DFT-r2SCAN run on LiCa₂Zn₂P₃ (space group P6₃/mmc, #194) finished: modulus of the calcium nuclear quadrupole coupling e²Qq/h = 0.408 MHz, highest-frequency Ca NQR line = 0.087 MHz, EFG Vzz (Zn) = 0.74 ×10²¹ V/m², asymmetry parameter of the electric field gradient at Zn = 0.00, modulus of the zinc nuclear quadrupole coupling e²Qq/h = 2.17 MHz, highest-frequency Zn NQR line = 0.651 MHz
DFT-r2SCAN run on Ba2Ag2CuMgF14 (space group C2/c) finished: G = 21.2 GPa, Young's modulus of elasticity = 57.1 GPa, Poisson's ratio ν = 0.35, D_calc = 5.18 g/cc, hydrostatic bulk modulus = 62.4 GPa, universal elastic anisotropy (AU) = 0.71
DFT-HSE06 run on NiMn₂Ti₃(PO₄)₆ (space group R3, #146) finished: magnitude of the largest Mn magnetic moment within atomic spheres = 4.36 Bohr magnetons, magnitude of the largest Ni magnetic moment within atomic spheres = 1.75 Bohr magnetons
DFT-r2SCAN run on Y₆AlSe₃S₂ (space group C2/m, #12) finished: yttrium 4d occupation number per atom = 2.1, aluminum 3p occupation number per atom = 2.4, occupied Al 3p band center relative to the Fermi level = -1.33 eV, selenium 4p occupation number per atom = 4.6, occupied Se 4p band center relative to the Fermi level = -4.83 eV, sulfur 3p occupation number per atom = 4.6
DFT-r2SCAN run on ZrFe₃Ge₂ (space group P6₃/mmc, #194) (remark: metallic, and in good metals electrons carry most of the heat) finished: B/G ratio = 2.27, longitudinal sound velocity = 5.27 km/s, sound velocity vT (shear mode) = 2.78 km/s, average acoustic velocity = 3.11 km/s, ΘD = 378 K, lower limit of lattice thermal conductivity = 1.0 W/m·K
DFT-r2SCAN run on PdPtCu₄ (space group Cmcm, #63) finished: worst-axis ρ0λ = 14.8 ×10⁻¹⁶ Ω m²
DFT-r2SCAN run on BaPdZn₂ (space group R3m, #160) finished: elastic constant C11 = 99.2 GPa, elastic constant C12 = 56.2 GPa, elastic constant C13 = 23.1 GPa, elastic constant C33 = 74.4 GPa, elastic constant C44 = 8.8 GPa, elastic constant C14 = -1.2 GPa
r2SCAN+rVV10 shifted to the HSE06 gap run on C2H4LiN5O6 (space group C2/c) finished: index of refraction at 589 nm almost perpendicular to the ab-plane = 1.46, n (E ∥ b, λ = 589 nm) = 1.94, refractive index at 589 nm in a direction 5° from the a axis = 1.97
DFT-r2SCAN run on La₄CoGa₂ (space group P2₁/m, #11) finished: cobalt site moment = 0.07 Bohr magnetons
DFT-r2SCAN run on SrPt4Si12 (space group Im-3) finished: nearest-neighbour Si–Si distance = 2.38 Å, minimum Pt–Si interatomic distance = 2.44 Å, minimum Sr–Si interatomic distance = 3.26 Å
r2SCAN+U shifted to the HSE06 gap run on Cs₃WF₈ (space group I-42m, #121) finished: zero-frequency electronic refractive index = 1.59, ion-clamped dielectric constant = 2.53, n at 589 nm = 1.61, long-wavelength birefringence = 0.013, birefringence Δn at 589 nm = 0.013, Vd = 59
r2SCAN+U run on Y₃Fe₄CmO₁₂ (space group Pm, #6) finished: Nv at 300 K = 2.8e+20 cm^-3, E(VB) − E(VB−1) in the spin channel of the valence-band maximum = 0.02 eV, energy separation between the spin-up and spin-down valence-band maxima = 0.19 eV
r2SCAN+rVV10 run on FeOTe (space group Pmma, #51) finished: average net Bader charge per Fe atom = 1.42 e, average net Bader charge per O atom = -1.29 e, average net Bader charge per Te atom = -0.13 e
r2SCAN+rVV10 run on RbCaBiI₆ (space group P312, #149) finished: minimum Bi–I interatomic distance = 3.09 Å, minimum Ca–I interatomic distance = 3.12 Å, minimum Rb–I interatomic distance = 3.58 Å
r2SCAN+rVV10 run on Y₆CrSb₂ (space group P-62m, #189) finished: average net Bader charge per Y atom = 1.20 e, average net Bader charge per Cr atom = -2.81 e, average net Bader charge per Sb atom = -2.18 e
DFT-r2SCAN run on Sr₂BeP₂ (space group Cmc2₁, #36) finished: E_form = -1.1 eV atom⁻¹
DFT-r2SCAN run on MgNiZn₃ (space group P1, #1) finished: real part of the dielectric function at 633 nm = -3.7, imaginary part of the dielectric function at 633 nm = 25
DFT-r2SCAN run on ScAu₄ZnAl₂ (space group R-3m, #166) finished: atomic volume = 17 A^3/atom
r2SCAN+rVV10 shifted to the HSE06 gap run on Cs₃YSc₂Te₆ (space group C2/m, #12) finished: index of refraction at 589 nm for light polarized perpendicular to the ab-plane = 2.73, n (E ∥ b, λ = 589 nm) = 3.09, a-axis refractive index at 589 nm = 3.09
DFT-r2SCAN run on Zr₆CN₂ (space group P-31m, #162) finished: R at λ = 450 nm = 40 %, R at λ = 550 nm = 44 %, R at λ = 633 nm = 48 %, R at λ = 650 nm = 48 %
r2SCAN+U run on CrPO₄·H₂O (space group C2/c, #15) finished: effective mass of electrons = 4.40 m0
DFT-r2SCAN run on Cs₃ReH₈ (space group I-42m, #121) finished: E_form = -0.3 eV atom⁻¹
DFT-r2SCAN run on PdTi₄S₈ (space group C2/m, #12) finished: E_form = -1.4 eV atom⁻¹
DFT-HSE06 run on KCuFe(PO4)2 (space group P21/c) finished: magnitude of the largest Fe magnetic moment within atomic spheres = 4.07 Bohr magnetons, magnitude of the largest Cu magnetic moment within atomic spheres = 0.76 Bohr magnetons